Relaxed structures from a DFT study of CH adsorbed on Si-terminated TaSi2(10-12) precovered with 15.7 Si per nm²

They can include metastable forms and reference structures, such as a clean host or a free molecule. Learned potentials proposed many of the starting structures, and made any amorphous part.

A slab (CHSi84Ta27), relaxed in rev-vdW-DF2 with the first 45 atoms held:
113
Lattice="14.3049 0 0 -4.6427 10.6756 0 0 0 25" pbc="T T F"
Si 10.787 1.638 6
Si 6.519 2.264 6.038
Si -0.298 5.197 6
Si 9.74 5.822 6.038
Si 2.923 8.755 6
Si -1.344 9.381 6.038
Si 13.721 0.529 6.488
Si 2.636 4.087 6.488
Si 5.857 7.646 6.488
Ta 8.317 0.564 6.88
Si 4.068 1.101 6.86
Ta 11.538 4.123 6.88
Si 7.289 4.66 6.86
Ta 0.454 7.681 6.88
Si 10.509 8.218 6.86
Ta 0.257 3.004 7.31
Ta 3.478 6.563 7.31
Ta 6.698 10.121 7.31
Ta 1.67 0.107 7.74
Ta 4.891 3.665 7.74
Ta 8.112 7.224 7.74
Si 9.069 3.049 7.759
Si -2.015 6.607 7.759
Si 1.205 10.166 7.759
Si 12.182 1.921 8.132
Si 1.098 5.48 8.132
Si 4.319 9.038 8.132
Si 6.761 2.045 8.581
Si 2.493 2.671 8.62
Si 9.981 5.604 8.581
Si 5.714 6.229 8.62
Si -1.103 9.162 8.581
Si 8.935 9.788 8.62
Si 9.695 0.936 9.069
Si -1.389 4.494 9.069
Si 1.831 8.053 9.069
Si 0.042 1.508 9.442
Si 3.263 5.067 9.442
Si 6.483 8.625 9.442
Ta 4.291 0.971 9.461
Ta 7.512 4.53 9.461
Ta 10.733 8.088 9.461
Ta 10.536 3.411 9.891
Ta -0.548 6.97 9.891
Ta 2.672 10.528 9.891
Ta 11.946 0.526 10.343
Si 5.026 3.466 10.318
Ta 0.858 4.075 10.293
Si 8.244 7.022 10.317
Ta 4.077 7.631 10.35
Si -2.83 10.578 10.286
Si 8.188 2.3 10.687
Si 11.406 5.851 10.673
Si 0.305 9.427 10.699
Si 2.745 2.48 11.172
Si 12.785 3.043 11.156
Si 5.917 5.996 11.228
Si 1.707 6.671 11.218
Si 9.126 9.52 11.175
Si 4.921 10.175 11.257
Si 5.72 1.347 11.584
Si 8.909 4.905 11.596
Si -2.122 8.43 11.599
Ta 6.772 8.49 12.035
Ta 0.25 1.362 12.129
Si 10.318 1.951 12.09
Ta 3.435 4.949 12.13
Si -0.675 5.486 12.133
Si 2.472 9.031 12.066
Ta 3.283 0.254 12.356
Ta 6.518 3.76 12.439
Ta 9.817 7.295 12.36
Si 12.094 0.219 12.931
Ta 7.932 1.01 12.927
Si 1.064 3.851 12.878
Ta 11.123 4.517 12.913
Si 4.511 7.638 12.995
Ta 0.054 8.127 12.962
Si -3.6 9.701 13.013
Si 4.291 2.58 13.283
Si 7.411 6.291 13.317
Si 8.826 3.454 13.623
Si -2.144 6.805 13.589
Si 0.941 10.541 13.699
Si -1.088 3.134 13.826
Si 1.51 6.194 13.8
Si 10.087 0.387 14.288
Si 1.809 1.296 14.397
Si 3.529 9.423 14.365
Si 4.059 5.913 14.635
Si 2.674 3.546 14.709
Si 9.563 5.98 14.696
Si 7.277 8.483 14.731
Si 13.802 0.421 14.761
Si 6.232 2.184 14.912
Si 6.125 4.71 14.898
Si 10.323 8.31 14.89
Si -1.278 10.168 14.914
Si 10.961 2.983 15.076
Si 1.484 8.616 15.341
Si 8.633 2.03 15.542
C 8.841 9.347 15.501
Si 11.648 5.199 15.638
Si -1.641 7.909 15.696
Si 7.556 6.296 15.912
Si -0.574 4.085 16.028
Si 1.518 5.2 15.994
Si 5.356 9.248 15.97
Si 5.301 0.161 16.166
Si 12.744 1.939 16.236
Si 2.954 7.021 16.553
H 8.722 9.404 16.599
Si 10.346 0.794 16.78

A slab (CHSi84Ta27), relaxed in rev-vdW-DF2 with the first 45 atoms held:
113
Lattice="14.3049 0 0 -4.6427 10.6756 0 0 0 25" pbc="T T F"
Si 10.787 1.638 6
Si 6.519 2.264 6.038
Si -0.298 5.197 6
Si 9.74 5.822 6.038
Si 2.923 8.755 6
Si -1.344 9.381 6.038
Si 13.721 0.529 6.488
Si 2.636 4.087 6.488
Si 5.857 7.646 6.488
Ta 8.317 0.564 6.88
Si 4.068 1.101 6.86
Ta 11.538 4.123 6.88
Si 7.289 4.66 6.86
Ta 0.454 7.681 6.88
Si 10.509 8.218 6.86
Ta 0.257 3.004 7.31
Ta 3.478 6.563 7.31
Ta 6.698 10.121 7.31
Ta 1.67 0.107 7.74
Ta 4.891 3.665 7.74
Ta 8.112 7.224 7.74
Si 9.069 3.049 7.759
Si -2.015 6.607 7.759
Si 1.205 10.166 7.759
Si 12.182 1.921 8.132
Si 1.098 5.48 8.132
Si 4.319 9.038 8.132
Si 6.761 2.045 8.581
Si 2.493 2.671 8.62
Si 9.981 5.604 8.581
Si 5.714 6.229 8.62
Si -1.103 9.162 8.581
Si 8.935 9.788 8.62
Si 9.695 0.936 9.069
Si -1.389 4.494 9.069
Si 1.831 8.053 9.069
Si 0.042 1.508 9.442
Si 3.263 5.067 9.442
Si 6.483 8.625 9.442
Ta 4.291 0.971 9.461
Ta 7.512 4.53 9.461
Ta 10.733 8.088 9.461
Ta 10.536 3.411 9.891
Ta -0.548 6.97 9.891
Ta 2.672 10.528 9.891
Ta 11.955 0.517 10.327
Si 5.043 3.448 10.328
Ta 0.876 4.073 10.337
Si -2.82 10.57 10.304
Si 8.275 7.042 10.352
Ta 4.072 7.619 10.354
Si 8.189 2.292 10.689
Si 11.394 5.878 10.67
Si 0.316 9.444 10.665
Si 2.755 2.458 11.178
Si 12.78 3.059 11.166
Si 5.906 5.971 11.196
Si 1.704 6.654 11.191
Si 9.157 9.516 11.197
Si 4.925 10.169 11.233
Si 5.725 1.289 11.624
Si 8.888 4.941 11.641
Si -2.21 8.408 11.631
Ta 6.749 8.477 12.015
Ta 0.291 1.398 12.076
Si 10.384 1.914 12.056
Ta 3.471 4.957 12.128
Si -0.719 5.48 12.107
Si 2.459 9.022 12.075
Ta 3.296 0.217 12.412
Ta 6.521 3.725 12.464
Ta 9.735 7.301 12.638
Ta 11.134 4.447 12.778
Ta 0.011 8.083 12.82
Si 12.158 0.229 12.918
Ta 7.969 0.942 12.906
Si 1.075 3.871 12.978
Si 4.471 7.54 12.992
Si -3.619 9.748 13.126
Si 7.333 6.201 13.223
Si 4.255 2.587 13.274
Si 8.911 3.319 13.492
Si 1.576 6.249 13.671
Si -2.112 6.755 13.666
Si -1.155 3.158 13.825
Si 1.035 10.374 13.752
Si 10.168 0.309 14.219
Si 1.877 1.458 14.292
Si 3.734 9.361 14.402
Si 7.687 8.46 14.509
Si 13.873 0.59 14.682
Si 4.29 5.766 14.659
Si 6.398 2.217 14.784
Si 2.83 3.634 14.808
Si -1.308 9.898 14.878
Si 6.453 4.711 15.031
Si 10.462 5.845 15.1
Si 10.8 3.441 15.171
Si 10.05 8.815 15.227
Si -0.221 7.761 15.4
Si 8.786 1.971 15.534
Si 8.15 6.302 15.587
Si 2.283 6.346 15.938
Si 5.737 9.143 15.891
Si -0.411 4.104 16.024
Si 2.013 9.58 15.999
Si 5.052 0.675 16.14
Si 12.601 2.08 16.173
Si -1.725 6.12 16.219
C 1.356 7.901 16.531
Si 10.558 0.715 16.637
Si 1.861 4.239 16.888
H 1.075 7.851 17.596

A slab (CHSi84Ta27), relaxed in rev-vdW-DF2 with the first 45 atoms held:
113
Lattice="14.3049 0 0 -4.6427 10.6756 0 0 0 25" pbc="T T F"
Si 10.787 1.638 6
Si 6.519 2.264 6.038
Si -0.298 5.197 6
Si 9.74 5.822 6.038
Si 2.923 8.755 6
Si -1.344 9.381 6.038
Si 13.721 0.529 6.488
Si 2.636 4.087 6.488
Si 5.857 7.646 6.488
Ta 8.317 0.564 6.88
Si 4.068 1.101 6.86
Ta 11.538 4.123 6.88
Si 7.289 4.66 6.86
Ta 0.454 7.681 6.88
Si 10.509 8.218 6.86
Ta 0.257 3.004 7.31
Ta 3.478 6.563 7.31
Ta 6.698 10.121 7.31
Ta 1.67 0.107 7.74
Ta 4.891 3.665 7.74
Ta 8.112 7.224 7.74
Si 9.069 3.049 7.759
Si -2.015 6.607 7.759
Si 1.205 10.166 7.759
Si 12.182 1.921 8.132
Si 1.098 5.48 8.132
Si 4.319 9.038 8.132
Si 6.761 2.045 8.581
Si 2.493 2.671 8.62
Si 9.981 5.604 8.581
Si 5.714 6.229 8.62
Si -1.103 9.162 8.581
Si 8.935 9.788 8.62
Si 9.695 0.936 9.069
Si -1.389 4.494 9.069
Si 1.831 8.053 9.069
Si 0.042 1.508 9.442
Si 3.263 5.067 9.442
Si 6.483 8.625 9.442
Ta 4.291 0.971 9.461
Ta 7.512 4.53 9.461
Ta 10.733 8.088 9.461
Ta 10.536 3.411 9.891
Ta -0.548 6.97 9.891
Ta 2.672 10.528 9.891
Ta 11.956 0.516 10.292
Si 5.036 3.451 10.333
Ta 0.863 4.081 10.331
Ta 4.08 7.618 10.338
Si -2.836 10.572 10.295
Si 8.272 7.014 10.352
Si 8.187 2.285 10.687
Si 11.4 5.865 10.677
Si 0.296 9.438 10.678
Si 12.777 3.043 11.128
Si 4.928 10.164 11.125
Si 2.752 2.467 11.178
Si 5.916 5.97 11.234
Si 1.709 6.647 11.186
Si 9.144 9.508 11.198
Si 5.701 1.312 11.611
Si -2.151 8.443 11.626
Si 8.886 4.912 11.651
Ta 6.71 8.495 12.032
Si 2.461 9.002 12.049
Ta 0.296 1.377 12.069
Si 10.432 1.899 12.094
Ta 3.444 4.938 12.148
Si -0.717 5.497 12.106
Ta 3.227 0.249 12.417
Ta 6.523 3.724 12.495
Ta 9.764 7.279 12.559
Si 12.236 0.271 12.836
Ta 0.076 8.061 12.849
Ta 7.92 0.879 12.898
Ta 11.11 4.508 12.87
Si 1.074 3.894 12.954
Si 4.436 7.517 12.971
Si -3.648 9.68 13.13
Si 4.279 2.577 13.303
Si 7.359 6.198 13.323
Si 8.912 3.196 13.46
Si -1.1 3.159 13.576
Si -2.127 6.812 13.587
Si 5.49 10.352 13.701
Si 0.866 10.48 13.708
Si 1.66 6.322 13.828
Si 1.673 1.441 14.397
Si 3.461 9.317 14.418
Si 4.223 5.742 14.614
Si 7.476 8.295 14.556
Si 13.717 0.376 14.747
Si 2.718 3.572 14.8
Si 6.322 2.176 14.921
Si 6.339 4.659 15.05
Si -1.413 10.38 15.021
Si 9.949 6.005 15.112
Si 9.79 8.722 15.181
Si 8.752 1.65 15.403
Si -1.024 8.08 15.394
Si 1.374 8.6 15.367
Si 10.148 3.675 15.463
Si 12.403 2.919 15.736
Si 1.097 5.003 15.863
Si 5.434 8.79 15.88
Si 10.716 0.329 15.954
Si -2.127 6.111 16.002
Si 7.738 6.324 16.018
C 12.48 1.052 16.103
Si 5.263 0.267 16.197
Si 2.658 6.709 16.248
H 12.911 0.854 17.101
Si -0.845 4.499 17.148

A slab (CHSi84Ta27), relaxed in rev-vdW-DF2 with the first 45 atoms held:
113
Lattice="14.3049 0 0 -4.6427 10.6756 0 0 0 25" pbc="T T F"
Si 10.787 1.638 6
Si 6.519 2.264 6.038
Si -0.298 5.197 6
Si 9.74 5.822 6.038
Si 2.923 8.755 6
Si -1.344 9.381 6.038
Si 13.721 0.529 6.488
Si 2.636 4.087 6.488
Si 5.857 7.646 6.488
Ta 8.317 0.564 6.88
Si 4.068 1.101 6.86
Ta 11.538 4.123 6.88
Si 7.289 4.66 6.86
Ta 0.454 7.681 6.88
Si 10.509 8.218 6.86
Ta 0.257 3.004 7.31
Ta 3.478 6.563 7.31
Ta 6.698 10.121 7.31
Ta 1.67 0.107 7.74
Ta 4.891 3.665 7.74
Ta 8.112 7.224 7.74
Si 9.069 3.049 7.759
Si -2.015 6.607 7.759
Si 1.205 10.166 7.759
Si 12.182 1.921 8.132
Si 1.098 5.48 8.132
Si 4.319 9.038 8.132
Si 6.761 2.045 8.581
Si 2.493 2.671 8.62
Si 9.981 5.604 8.581
Si 5.714 6.229 8.62
Si -1.103 9.162 8.581
Si 8.935 9.788 8.62
Si 9.695 0.936 9.069
Si -1.389 4.494 9.069
Si 1.831 8.053 9.069
Si 0.042 1.508 9.442
Si 3.263 5.067 9.442
Si 6.483 8.625 9.442
Ta 4.291 0.971 9.461
Ta 7.512 4.53 9.461
Ta 10.733 8.088 9.461
Ta 10.536 3.411 9.891
Ta -0.548 6.97 9.891
Ta 2.672 10.528 9.891
Ta 11.948 0.515 10.332
Si 5.023 3.458 10.309
Ta 0.86 4.074 10.314
Si 8.255 7.042 10.324
Ta 4.077 7.629 10.34
Si -2.833 10.561 10.293
Si 8.195 2.287 10.679
Si 11.417 5.866 10.691
Si 0.297 9.428 10.689
Si 12.78 3.041 11.125
Si 2.748 2.469 11.158
Si 5.899 5.998 11.243
Si 1.704 6.661 11.213
Si 9.147 9.531 11.196
Si 4.919 10.174 11.238
Si 5.714 1.325 11.598
Si 8.93 4.946 11.589
Si -2.164 8.408 11.689
Ta 6.749 8.49 12.025
Ta 0.299 1.377 12.052
Si 10.411 1.93 12.115
Ta 3.443 4.941 12.118
Si -0.726 5.521 12.146
Si 2.476 9.023 12.07
Ta 3.267 0.248 12.378
Ta 6.489 3.757 12.424
Ta 9.774 7.321 12.441
Ta 7.927 0.968 12.925
Si 1.034 3.914 12.912
Ta 11.133 4.462 12.88
Ta 0.079 8.053 12.886
Si 12.159 0.219 12.954
Si 4.482 7.643 12.987
Si -3.663 9.763 13.12
Si 4.254 2.582 13.249
Si 7.465 6.22 13.214
Si 8.828 3.351 13.395
Si -1.117 3.073 13.574
Si -2.254 6.805 13.731
Si 0.91 10.498 13.687
Si 1.616 6.291 13.909
Si 10.127 0.364 14.245
Si 1.818 1.47 14.31
Si 3.616 9.436 14.429
Si 4.14 5.857 14.588
Si 2.701 3.665 14.704
Si 7.194 8.401 14.699
Si 13.784 0.715 14.758
Si 6.273 2.202 14.894
Si 6.19 4.666 14.956
Si 9.501 8.837 14.953
Si -1.366 10.367 15.005
Si 9.945 4.244 15.253
Si 1.472 8.678 15.323
Si -0.94 8.081 15.41
Si 8.635 2.082 15.517
Si 11.938 3.002 15.599
Si 7.718 6.259 15.613
Si 10.721 7.122 15.949
Si -1.15 5.031 15.994
Si 1.183 5.012 15.988
Si 5.459 9.37 16.072
Si 5.294 0.273 16.168
C 9.417 5.748 16.256
Si 2.69 6.805 16.336
Si 10.526 1.047 16.566
H 9.399 5.511 17.335
Si -1.704 6.93 17.358

A slab (Si84Ta27), relaxed in rev-vdW-DF2 with the first 45 atoms held:
111
Lattice="14.3049 0 0 -4.6427 10.6756 0 0 0 25" pbc="T T F"
Si 10.787 1.638 6
Si 6.519 2.264 6.038
Si -0.298 5.197 6
Si 9.74 5.822 6.038
Si 2.923 8.755 6
Si -1.344 9.381 6.038
Si 13.721 0.529 6.488
Si 2.636 4.087 6.488
Si 5.857 7.646 6.488
Ta 8.317 0.564 6.88
Si 4.068 1.101 6.86
Ta 11.538 4.123 6.88
Si 7.289 4.66 6.86
Ta 0.454 7.681 6.88
Si 10.509 8.218 6.86
Ta 0.257 3.004 7.31
Ta 3.478 6.563 7.31
Ta 6.698 10.121 7.31
Ta 1.67 0.107 7.74
Ta 4.891 3.665 7.74
Ta 8.112 7.224 7.74
Si 9.069 3.049 7.759
Si -2.015 6.607 7.759
Si 1.205 10.166 7.759
Si 12.182 1.921 8.132
Si 1.098 5.48 8.132
Si 4.319 9.038 8.132
Si 6.761 2.045 8.581
Si 2.493 2.671 8.62
Si 9.981 5.604 8.581
Si 5.714 6.229 8.62
Si -1.103 9.162 8.581
Si 8.935 9.788 8.62
Si 9.695 0.936 9.069
Si -1.389 4.494 9.069
Si 1.831 8.053 9.069
Si 0.042 1.508 9.442
Si 3.263 5.067 9.442
Si 6.483 8.625 9.442
Ta 4.291 0.971 9.461
Ta 7.512 4.53 9.461
Ta 10.733 8.088 9.461
Ta 10.536 3.411 9.891
Ta -0.548 6.97 9.891
Ta 2.672 10.528 9.891
Ta 11.953 0.517 10.322
Si 5.039 3.451 10.326
Ta 0.876 4.073 10.337
Ta 4.076 7.619 10.344
Si -2.823 10.576 10.297
Si 8.279 7.042 10.361
Si 0.314 9.448 10.648
Si 8.185 2.287 10.705
Si 11.396 5.871 10.671
Si 2.76 2.472 11.188
Si 12.776 3.069 11.165
Si 5.912 5.98 11.189
Si 1.711 6.643 11.182
Si 9.145 9.51 11.193
Si 4.919 10.173 11.223
Si 5.726 1.29 11.636
Si -2.212 8.415 11.615
Si 8.897 4.938 11.65
Ta 6.744 8.493 12.03
Ta 0.288 1.413 12.071
Si 10.382 1.914 12.07
Ta 3.492 4.954 12.121
Si -0.715 5.474 12.094
Si 2.443 9.005 12.097
Ta 3.284 0.222 12.39
Ta 6.536 3.734 12.44
Ta 9.752 7.295 12.668
Ta 11.139 4.449 12.794
Ta 0.01 8.082 12.765
Si 12.179 0.263 12.914
Ta 7.958 0.922 12.954
Si 1.068 3.896 12.985
Si 4.445 7.552 12.987
Si -3.624 9.765 13.093
Si 7.336 6.208 13.212
Si 4.289 2.569 13.316
Si 8.906 3.312 13.52
Si 1.634 6.32 13.698
Si -2.067 6.743 13.652
Si 0.953 10.401 13.716
Si -1.153 3.133 13.822
Si 10.144 0.129 14.117
Si 1.888 1.449 14.293
Si 7.724 8.428 14.524
Si 3.559 9.293 14.483
Si 4.387 5.726 14.608
Si 13.89 0.568 14.694
Si 6.312 2.183 14.846
Si 2.789 3.664 14.775
Si -1.376 9.76 14.795
Si 6.518 4.654 15.018
Si 10.815 3.429 15.185
Si 10.514 5.866 15.155
Si 10.175 8.795 15.201
Si 0.096 7.838 15.356
Si 8.805 1.885 15.496
Si 8.187 6.279 15.55
Si 5.702 9.053 15.854
Si -0.305 4.095 15.979
Si -1.511 6.16 16.019
Si 2.5 6.444 15.97
Si 5.171 0.179 16.093
Si 12.632 2.099 16.171
Si 2.125 8.803 16.379
Si 10.607 0.635 16.501
Si 1.94 4.303 16.897
